| compound | system | theory | remark | Fermi level below the valence band edge (undoped host with as many holes in rigid bands) [eV] | density of states at the Fermi level (undoped host with as many holes in rigid bands) [per eV per cm³] |
|---|---|---|---|---|---|
| InAlP2 (P-4m2) with Cd on 6.25% of the Al sites (6.8×10²⁰ cm⁻³) | ordered alloy, periodic array of neutral dopants, at the undoped r2SCAN lattice, no spin-orbit coupling | LAK on r2SCAN geometries | not checked against measurements | 0.201 | 7e+21 |